DFT results

Compound	Space group	Case	Method	Remark	Near-Fermi-level density of states (DOS, window half-width ≈ 0.4 eV) [states/eV per atom]
SrLaGe4	I-4m2	-	MS-PBEl	-	0.347
zirconium monosulfide	P4/nmm, #129	Ir dopant on a Zr site (Ir_Zr), 1 out of 16	r2SCAN+SOC	doubtful: the cells may differ in a second way, such as a distortion that only some of them made, so their differences needn't come from the stated change	0.484